{"formula": "TaCl4 surface species on a TaSi2(10-12) slab with silicon termination", "xc": "detailed balance with unit sticking on optB88-vdW//rev-vdW-DF2", "remark": "the same calculation in rev-vdW-DF2 missed its lab check on binding energies; some starts fell apart, so it may be short-lived", "log10 of the desorption rate constant in s⁻¹ at 200 °C": -6.3, "log10 of the desorption rate constant in s⁻¹ at 300 °C": -2.1, "log10 of the desorption rate constant in s⁻¹ at 400 °C": 0.9}
{"formula": "ScCl3 on Al/Sc-terminated Al3Sc(111)", "xc": "detailed balance with unit sticking on r2SCAN+rVV10//rev-vdW-DF2", "remark": "the same calculation in rev-vdW-DF2 missed its lab check on binding energies", "log10 of the desorption rate constant in s⁻¹ at 200 °C": -14.9, "log10 of the desorption rate constant in s⁻¹ at 300 °C": -9.3, "log10 of the desorption rate constant in s⁻¹ at 400 °C": -5.4}
{"formula": "Al(CH3)I2 adsorbed on Al-terminated Al3Ti(110)", "xc": "detailed balance with unit sticking on rev-vdW-DF2", "remark": "this method missed its lab check on binding energies; some starts fell apart, so it may be short-lived", "log10 of the desorption rate constant in s⁻¹ at 200 °C": -3.2, "log10 of the desorption rate constant in s⁻¹ at 300 °C": 0.3, "log10 of the desorption rate constant in s⁻¹ at 400 °C": 2.8}
{"formula": "CH3F adsorbed on Ni/Si-terminated NiSi(111)", "xc": "detailed balance with unit sticking on optB88-vdW//rev-vdW-DF2", "remark": "the same calculation in rev-vdW-DF2 missed its lab check on binding energies", "log10 of the desorption rate constant in s⁻¹ at 200 °C": 11.5, "log10 of the desorption rate constant in s⁻¹ at 300 °C": 11.8, "log10 of the desorption rate constant in s⁻¹ at 400 °C": 12.0}
{"formula": "CH3C(O)CHCCH2 adsorbed on Sc/Si-terminated ScSi(010) (axes c < a < b)", "xc": "detailed balance with unit sticking on optB88-vdW//rev-vdW-DF2", "remark": "the same calculation in rev-vdW-DF2 missed its lab check on binding energies; the program warned about an electronic state", "log10 of the desorption rate constant in s⁻¹ at 200 °C": -21.2, "log10 of the desorption rate constant in s⁻¹ at 300 °C": -14.2, "log10 of the desorption rate constant in s⁻¹ at 400 °C": -9.3}
{"formula": "MoBr4 on Mo(321)", "xc": "detailed balance with unit sticking on rev-vdW-DF2", "remark": "this method missed its lab check on binding energies", "log10 of the desorption rate constant in s⁻¹ at 200 °C": -51.2, "log10 of the desorption rate constant in s⁻¹ at 300 °C": -39.2, "log10 of the desorption rate constant in s⁻¹ at 400 °C": -30.8}
{"formula": "CH3CH(CH3)NCHCHNC(CH2)CH3 on Al/Ni-terminated NiAl(110)", "xc": "detailed balance with unit sticking on rev-vdW-DF2", "remark": "this method missed its lab check on binding energies", "log10 of the desorption rate constant in s⁻¹ at 200 °C": -5.8, "log10 of the desorption rate constant in s⁻¹ at 300 °C": -1.1, "log10 of the desorption rate constant in s⁻¹ at 400 °C": 2.1}
{"formula": "MoCl5 adsorbed on Mo/N-terminated β-Mo2N(001)", "xc": "detailed balance with unit sticking on RPBE//rev-vdW-DF2", "remark": "the same calculation in rev-vdW-DF2 missed its lab check on binding energies", "log10 of the desorption rate constant in s⁻¹ at 200 °C": -30.2, "log10 of the desorption rate constant in s⁻¹ at 300 °C": -21.6, "log10 of the desorption rate constant in s⁻¹ at 400 °C": -15.6}
{"formula": "CH3C(CH3)NH on W(110)", "xc": "detailed balance with unit sticking on rev-vdW-DF2", "remark": "this method missed its lab check on binding energies", "log10 of the desorption rate constant in s⁻¹ at 200 °C": -5.6, "log10 of the desorption rate constant in s⁻¹ at 300 °C": -1.4, "log10 of the desorption rate constant in s⁻¹ at 400 °C": 1.5}
{"formula": "HN(CH3)2 surface species on tetragonal MoSi2(110) with Mo and Si in the outermost layer", "xc": "detailed balance with unit sticking on optB88-vdW//rev-vdW-DF2", "remark": "the same calculation in rev-vdW-DF2 missed its lab check on binding energies", "log10 of the desorption rate constant in s⁻¹ at 200 °C": 3.2, "log10 of the desorption rate constant in s⁻¹ at 300 °C": 5.6, "log10 of the desorption rate constant in s⁻¹ at 400 °C": 7.2}
{"formula": "SiBr3I adsorbed on Si-terminated ZrSi2(021) (axes c < a < b)", "xc": "detailed balance with unit sticking on r2SCAN+rVV10//rev-vdW-DF2", "remark": "the same calculation in rev-vdW-DF2 missed its lab check on binding energies", "log10 of the desorption rate constant in s⁻¹ at 200 °C": 10.4, "log10 of the desorption rate constant in s⁻¹ at 300 °C": 11.5, "log10 of the desorption rate constant in s⁻¹ at 400 °C": 12.2}
{"formula": "AlCl on Rh(111)", "xc": "detailed balance with unit sticking on RPBE//rev-vdW-DF2", "remark": "the same calculation in rev-vdW-DF2 missed its lab check on binding energies", "log10 of the desorption rate constant in s⁻¹ at 200 °C": -14.0, "log10 of the desorption rate constant in s⁻¹ at 300 °C": -8.9, "log10 of the desorption rate constant in s⁻¹ at 400 °C": -5.3}
{"formula": "Al(C2H5)2F on Al/Ir-terminated IrAl(110)", "xc": "detailed balance with unit sticking on optB88-vdW//rev-vdW-DF2", "remark": "the same calculation in rev-vdW-DF2 missed its lab check on binding energies", "log10 of the desorption rate constant in s⁻¹ at 200 °C": -3.7, "log10 of the desorption rate constant in s⁻¹ at 300 °C": 0.3, "log10 of the desorption rate constant in s⁻¹ at 400 °C": 3.1}
{"formula": "AlH(CH3)2 surface species on an Al3Ta(110) slab with aluminum termination", "xc": "detailed balance with unit sticking on optB88-vdW//rev-vdW-DF2", "remark": "the same calculation in rev-vdW-DF2 missed its lab check on binding energies", "log10 of the desorption rate constant in s⁻¹ at 200 °C": 1.5, "log10 of the desorption rate constant in s⁻¹ at 300 °C": 4.4, "log10 of the desorption rate constant in s⁻¹ at 400 °C": 6.4}
{"formula": "cyclo[C(CH2CH3)CH2CH2CH2CH] adsorbed on Ir(211)", "xc": "detailed balance with unit sticking on r2SCAN+rVV10//rev-vdW-DF2", "remark": "the same calculation in rev-vdW-DF2 missed its lab check on binding energies", "log10 of the desorption rate constant in s⁻¹ at 200 °C": -11.4, "log10 of the desorption rate constant in s⁻¹ at 300 °C": -6.3, "log10 of the desorption rate constant in s⁻¹ at 400 °C": -2.7}
{"formula": "SiH3OCH(CH2N(CH3)2)(CH3) adsorbed on Ni(111)", "xc": "detailed balance with unit sticking on r2SCAN+rVV10//rev-vdW-DF2", "remark": "the same calculation in rev-vdW-DF2 missed its lab check on binding energies", "log10 of the desorption rate constant in s⁻¹ at 200 °C": 7.3, "log10 of the desorption rate constant in s⁻¹ at 300 °C": 8.9, "log10 of the desorption rate constant in s⁻¹ at 400 °C": 10.0}
{"formula": "SiHCl3 adsorbed on Si-terminated C54-TiSi2(111)", "xc": "detailed balance with unit sticking on r2SCAN+rVV10//rev-vdW-DF2", "remark": "the same calculation in rev-vdW-DF2 missed its lab check on binding energies; an adsorbed state has a lower form, perhaps behind a barrier; a pose with a barely broken bond is lower; some starts fell apart, so it may be short-lived", "log10 of the desorption rate constant in s⁻¹ at 200 °C": 12.5, "log10 of the desorption rate constant in s⁻¹ at 300 °C": 13.0, "log10 of the desorption rate constant in s⁻¹ at 400 °C": 13.3}
{"formula": "HCHO adsorbed on the Si-terminated HfSi(210) surface (b < c < a)", "xc": "detailed balance with unit sticking on RPBE//rev-vdW-DF2", "remark": "the same calculation in rev-vdW-DF2 missed its lab check on binding energies", "log10 of the desorption rate constant in s⁻¹ at 200 °C": 5.1, "log10 of the desorption rate constant in s⁻¹ at 300 °C": 7.2, "log10 of the desorption rate constant in s⁻¹ at 400 °C": 8.6}
{"formula": "CO2 on Co/Si-terminated CoSi2(110)", "xc": "detailed balance with unit sticking on rev-vdW-DF2", "remark": "this method missed its lab check on binding energies", "log10 of the desorption rate constant in s⁻¹ at 200 °C": 9.7, "log10 of the desorption rate constant in s⁻¹ at 300 °C": 10.9, "log10 of the desorption rate constant in s⁻¹ at 400 °C": 11.7}
{"formula": "SiH3OC(CH3)(CHC(CH3)(O)) adsorbed on Ru/Si-terminated CsCl-type RuSi(110)", "xc": "detailed balance with unit sticking on r2SCAN+rVV10//rev-vdW-DF2", "remark": "the same calculation in rev-vdW-DF2 missed its lab check on binding energies; a lower, chelated state may have been missed", "log10 of the desorption rate constant in s⁻¹ at 200 °C": -5.0, "log10 of the desorption rate constant in s⁻¹ at 300 °C": -0.5, "log10 of the desorption rate constant in s⁻¹ at 400 °C": 2.6}
{"formula": "CH3C(CH2)NC(CH3)NC(CH3)CH3 on Ni-terminated δ-Ni2Si(100), indexed with b < a < c", "xc": "detailed balance with unit sticking on r2SCAN+rVV10//rev-vdW-DF2", "remark": "the same calculation in rev-vdW-DF2 missed its lab check on binding energies", "log10 of the desorption rate constant in s⁻¹ at 200 °C": -14.2, "log10 of the desorption rate constant in s⁻¹ at 300 °C": -8.1, "log10 of the desorption rate constant in s⁻¹ at 400 °C": -3.8}
{"formula": "AlH(CH3)2 adsorbed on Al/Co-terminated CoAl(110)", "xc": "detailed balance with unit sticking on r2SCAN+rVV10//rev-vdW-DF2", "remark": "the same calculation in rev-vdW-DF2 missed its lab check on binding energies; some starts fell apart, so it may be short-lived; the slab's lower magnetic state isn't used", "log10 of the desorption rate constant in s⁻¹ at 200 °C": -12.9, "log10 of the desorption rate constant in s⁻¹ at 300 °C": -7.7, "log10 of the desorption rate constant in s⁻¹ at 400 °C": -4.2}
{"formula": "CO2 adsorbed on Al-terminated γ-TiAl(110)", "xc": "detailed balance with unit sticking on rev-vdW-DF2", "remark": "this method missed its lab check on binding energies", "log10 of the desorption rate constant in s⁻¹ at 200 °C": 3.9, "log10 of the desorption rate constant in s⁻¹ at 300 °C": 6.1, "log10 of the desorption rate constant in s⁻¹ at 400 °C": 7.6}
{"formula": "CH3I on Ru(0001)", "xc": "detailed balance with unit sticking on RPBE//rev-vdW-DF2", "remark": "the same calculation in rev-vdW-DF2 missed its lab check on binding energies", "log10 of the desorption rate constant in s⁻¹ at 200 °C": 10.8, "log10 of the desorption rate constant in s⁻¹ at 300 °C": 11.5, "log10 of the desorption rate constant in s⁻¹ at 400 °C": 12.0}